Within r2SCAN + Boltzmann transport with a constant mean free path, ScRu6P4 (space group P-6m2) (r2SCAN structure) (remark: this method missed its lab check; the bands' parts of the mean Hall coefficient nearly cancel, so unequal scattering could change even its sign; so anisotropic that a polycrystal's value can lie far from the mean) is found to have an apparent Hall density at T = 295 K based on the magnitude of the average RH of 14.2 ×10²² cm⁻³ and a μ_Hall/ℓ (T = 295 K, MFP ℓ in nm) of 0.218 cm²/(V s).
A vacancy of Si in diamond cubic Si (space group Fd-3m) (net spin 1 μB at charge +1 and 0 μB at charge 0) was studied in DFT (r2SCAN) (remark: the spin is unsure; may be wrong, to judge by measurements), where its configuration-coordinate difference ΔQ between the q = +1 and q = 0 equilibrium geometries equals 4.95 amu^½ Å and its maximum atomic displacement between charge states +1 and 0 equals 0.35 Å.
the reactant complex of the gas-phase oxidative addition Ir(acac)(CO) + CH3OH → IrH(CH3O)(acac)(CO) (singlet; acac: acetylacetonate) was studied in PW6B95-D3(BJ)//ωB97X-D3(BJ) (remark: not checked against measurements), where its enthalpy relative to the separated reactants at 298 K equals -129.7 kJ/mol.
interstitial H near the interface in model 2 of a-SiO2 on a-InGaZnO4 (0.1 Å into the amorphous InGaZnO4 from interface 1, bonded to 1 O at charge +1, bonded to 1 In + 1 Zn at charge -1) was studied in hybrid DFT (HSE06) (remark: one site in one model; shallow levels aren't counted), where its most stable charge state over the full EF range of the a-InGaZnO4 bandgap equals 1 e.
CH3NCH2 bound to the (001) face of β-Mo2N terminated by both molybdenum and nitrogen was studied in optB88-vdW//rev-vdW-DF2 (remark: the same calculation in rev-vdW-DF2 missed its lab check), where its ΔE_ads (negative for stable adsorption) equals -2.44 eV and its formation energy w.r.t. CH4(g) + NH3(g) + H2(g) equals 0.61 eV.
Al on Hf's site in a stack of amorphous HfO2 and amorphous SiO2 between TiN(001) electrodes with 1.7 more O per nm² (2.4 Å from the electrode's outer plane at interface 1 (with the amorphous HfO2), at a site bonded to 1 N + 6 O, 8.6×10¹³ per cm²) was studied in hybrid DFT (HSE06) (remark: one site in one model; only its sign was checked against measurements), where its shift in electron barrier height (positive if the EWF increases) equals 0.23 eV.
Within r2SCAN on r2SCAN+rVV10 geometries, 180° domain wall on (010) in ferroelectric orthorhombic Pca2_1 ZrO2 with W substituted for Zr at the wall (with the tetragonal pattern reversed and the polar layers in register, which is locally Pbca, charge +2, defect at (0, 0, 0) of the non-polar parent's cell, one defect per 54 Å² of wall, wall moving with oxygen crossing the cation plane) (remark: not checked against measurements; uncorrected for its images' field, which can attract the wall) is found to have a barrier to the wall stepping through the defect in the more favourable direction of 0.814 eV, an activation energy for the domain wall to step through the defect (harder direction) of 0.864 eV, a largest overall uphill energy for the domain wall to get past the defect, easier of the two directions of 0.976 eV and an overall migration barrier of the domain wall past the defect in the harder direction of 0.977 eV.
adsorbed CoF2 on Si-terminated CoSi2(111) was studied in rev-vdW-DF2 (remark: this method missed its lab check on binding energies; some starts fell apart, so it may be short-lived), where its Gibbs adsorption energy within the harmonic approximation at 200 °C and 10 Pa equals -1.68 eV, its Gibbs adsorption energy within the harmonic approximation at 300 °C and 10 Pa equals -1.42 eV and its Gibbs adsorption energy within the harmonic approximation at 400 °C and 10 Pa equals -1.17 eV.
Within DFT (r2SCAN), wurtzite GaN with Sc on 25% of the cation sites, with the dopants confined to every second basal plane (stress-free, Ga36Sc12N48 cell, single domain) (remark: the same calculation in r2SCAN+rVV10 missed its lab check) is found to have a piezoelectric strain coefficient d33 of 5.7 pm/V, a piezoelectric strain coefficient d31 of -2.4 pm/V, a piezoelectric strain coefficient d15 of -3.9 pm/V and a clamped-film piezoelectric coefficient d33,f along c of 3.82 pm/V.
Within rev-vdW-DF2, the Si-terminated MoSi2(10-11) slab (hexagonal bulk structure) with CH2OH adsorbed (remark: this method missed its lab check; the surface itself rearranges) is found to have a formation energy w.r.t. CH4(g) + H2O(g) + H2(g) of 0.79 eV.
Within rev-vdW-DF2//r2SCAN+rVV10, the reaction O-H* + AlMe3 → O-AlMe2* + CH4 (AlMe3 = trimethylaluminium) on methylated amorphous SiO2 as a model for SiOCH, with 2.8 Si–CH3 nm⁻² and 1.4 OH nm⁻² (1.45 nm² cell) (remark: not checked against measurements; one patch of a glass that a learned potential made; the slab may have a lower form) is found to have a ΔE, separated reactants → adsorbed products of -2.18 eV, an energy of the separated products relative to the separated reactants of -2.06 eV and an E_des of the gaseous product of 0.13 eV.
Cl_P in zinc-blende BP (charge +2, no free-carrier scattering, 1e20 defects/cm³) was studied in r2SCAN + T-matrix and Boltzmann transport (remark: this method missed its lab check on dopants that give free carriers), where its average phonon-defect relaxation rate 1/τ at 1.5 THz, mass mismatch only equals 0.00073 ns⁻¹, its average phonon-defect relaxation rate 1/τ at 2 THz, mass mismatch only equals 0.0024 ns⁻¹, its average phonon-defect relaxation rate 1/τ at 3 THz, mass mismatch only equals 0.013 ns⁻¹, its average phonon-defect relaxation rate 1/τ at 4 THz, mass mismatch only equals 0.048 ns⁻¹, its average phonon-defect relaxation rate 1/τ at 6 THz, mass mismatch only equals 0.43 ns⁻¹ and its average phonon-defect relaxation rate 1/τ at 8 THz, mass mismatch only equals 2.5 ns⁻¹.